First-principles data

Compound & Case & Theory & Remark & Result \\
\hline
elementary step Ni(CH$_2$CHCH$_2$)$_2$* → Ni(CH$_2$CHCH$_2$)(CH$_2$CHCH)* + H* on NiSi(111) (Ni/Si termination, Si precoverage 2.6 nm⁻²) & supercell area of 1.16 nm² & optB88-vdW//rev-vdW-DF2 & the same calculation in rev-vdW-DF2 missed its lab check on clean surfaces' barriers; the barrier may be too low, as DFT didn't follow the whole path & activation energy from the adsorbed reactant 1.36 eV; apparent activation barrier, referenced to the gas-phase reactant -0.46 eV \\
dissociation of adsorbed CH$_3$OH into adsorbed CH$_2$OH and H on C$_2$H$_5$-precovered Ru(10$\bar{1}$5) (5.9 C$_2$H$_5$ per nm²) & supercell area of 1.35 nm² & r²SCAN+rVV10//rev-vdW-DF2 & the same calculation in rev-vdW-DF2 missed its lab check on clean surfaces' barriers; the layer has a lower arrangement that the search missed; the barrier may be too high, as the path starts above the reactants' lowest state; the layer rearranges into a higher form than its reference, and a lower one may exist; the search may have missed a lower arrangement of the layer & activation energy from the adsorbed reactant 1.10 eV; apparent activation barrier, referenced to the gas-phase reactant 0.38 eV; change in transition-state energy from the clean surface, with both energies relative to the gas 1.19 eV \\
bond scission in SiH$_3$I* yielding SiH$_2$I* + H* on Si-terminated HfSi(210) (axes chosen so that b < c < a) & - & rev-vdW-DF2 & this method missed its lab check; the barrier may be far too high, as the path may not begin at the reactant's lowest pose; it probably has a faster way to split & activation energy from the adsorbed reactant 0.48 eV; apparent activation barrier, referenced to the gas-phase reactant -1.49 eV \\
reaction C6H6* → cyclo[CCHCHCHCHCH]* + H* on Si/Ti-terminated C54-TiSi2(131) (axes a < b < c) & - & RPBE//rev-vdW-DF2 & - & activation energy from the adsorbed reactant 1.57 eV; apparent activation barrier, referenced to the gas-phase reactant 1.47 eV \\
surface dissociation step CH$_3$NCH* + * → CH$_3$NC* + H* on Al/Ru-terminated RuAl(110) & - & optB88-vdW//rev-vdW-DF2 & the same calculation in rev-vdW-DF2 missed its lab check & activation energy from the adsorbed reactant 0.76 eV \\
the reaction OH* → H* + O* on Rh(211) precovered with 7.5 C per nm² & 1.07 nm² cell & optB88-vdW//rev-vdW-DF2 & the same calculation in rev-vdW-DF2 missed its lab check on clean surfaces' barriers; the surface itself rearranges; the search may have missed a lower arrangement of the layer; may include a further rebuilding of the surface & activation energy from the adsorbed reactant 1.32 eV; reverse barrier referenced to the products adsorbed separately 1.18 eV; change in transition-state energy from the clean surface, with both energies relative to the gas 0.62 eV \\
elementary step IrO(chd)(ads) → Ir(chd)(ads) + O(ads) on Ir(100) & chd: 1,3-cyclohexadiene & optB88-vdW//rev-vdW-DF2 & the same calculation in rev-vdW-DF2 missed its lab check & activation energy from the adsorbed reactant 0.57 eV \\
reaction Mo(PhEt)2* → Mo(PhEt)* + PhEt* on Mo(110) precovered with 9.1 NH per nm² & 1.75 nm² cell, PhEt: ethylbenzene & rev-vdW-DF2 & this method missed its lab check on clean surfaces' barriers; the program warned about an electronic state; the layer has a lower arrangement that the search missed; the path may rise further; only an estimate, as no saddle converged & activation energy from the adsorbed reactant 1.64 eV \\
dissociation of adsorbed Si$_3$H$_8$ into SiH$_3$SiHSiH$_3$* and H* on Si-terminated MoSi$_2$(112) (tetragonal phase) bearing 1.8 C$_6$H$_6$ per nm² & supercell area of 1.65 nm² & optB88-vdW//rev-vdW-DF2 & the same calculation in rev-vdW-DF2 missed its lab check on clean surfaces' barriers & activation energy from the adsorbed reactant 0.70 eV; apparent activation barrier, referenced to the gas-phase reactant -0.14 eV \\
splitting of adsorbed SiH$_3$Cl into adsorbed SiH$_2$Cl and one hydrogen adatom on Si-terminated TaSi$_2$(10$\bar{1}$2) with silicon predeposited at an areal density of 11.8 atoms/nm² & supercell area of 1.53 nm² & optB88-vdW//rev-vdW-DF2 & the same calculation in rev-vdW-DF2 missed its lab check on clean surfaces' barriers & activation energy from the adsorbed reactant 0.59 eV; reverse barrier referenced to the products adsorbed separately 1.64 eV; apparent activation barrier, referenced to the gas-phase reactant 0.10 eV \\
the reaction Nb(CH3)3Cl2* → Nb(CH3)3Cl* + Cl* on Si-terminated NbSi2(10-12) precovered with 7.8 Cl per nm² & 1.53 nm² cell & RPBE//rev-vdW-DF2 & the surface itself rearranges; an adsorbed state may be short-lived; the layer has a lower arrangement that the search missed; the layer rearranges into a higher form than its reference, and a lower one may exist; the reactant is unbound in this method, so this means little & activation energy from the adsorbed reactant 5.71 eV \\
dissociation of Al(N(CH$_3$)$_2$)2(Cp)* into Al(N(CH$_3$)$_2$)(Cp)* and N(CH$_3$)$_2$* on Al/Rh-terminated RhAl(110) & - & r²SCAN+rVV10//rev-vdW-DF2 & the same calculation in rev-vdW-DF2 missed its lab check; an adsorbate's ring lies on the surface, and has nearly left its metal & activation energy from the adsorbed reactant 1.11 eV \\
reaction ScCp2Cl* → ScCp2* + Cl* on Al/Sc-terminated Al3Sc(111) precovered with 10.3 H per nm² & supercell area of 2.03 nm² & r²SCAN+rVV10//rev-vdW-DF2 & the same calculation in rev-vdW-DF2 missed its lab check on clean surfaces' barriers & activation energy from the adsorbed reactant 0.69 eV; change in transition-state energy from the clean surface, with both energies relative to the gas 0.70 eV \\
reaction of adsorbed Hf(NH$_3$)Br$_2$ to give adsorbed Hf(HBr)(NH$_2$)Br on a slab of HfN(100) terminated by Hf/N & - & r²SCAN+rVV10//rev-vdW-DF2 & the same calculation in rev-vdW-DF2 missed its lab check; only an estimate, as no saddle converged & activation energy from the adsorbed reactant 1.72 eV \\
adsorbed CH$_3$CHC → adsorbed CH$_2$CHC + adsorbed H on θ-CuAl$_2$(101) with Al/Cu termination & - & RPBE//rev-vdW-DF2 & - & activation energy from the adsorbed reactant 1.47 eV \\
Al(iPr-amd)(C$_2$H$_5$)$_2$* -> Al(C$_2$H$_5$)$_2$* + iPr-amd* on the Al-terminated (100) surface of NiAl & iPr-amd: N,N'-diisopropylacetamidinate & RPBE//rev-vdW-DF2 & a bond is so stretched that an adsorbate may be little more than its pieces; the reactant is unbound in this method, so this means little & activation energy from the adsorbed reactant 0.31 eV \\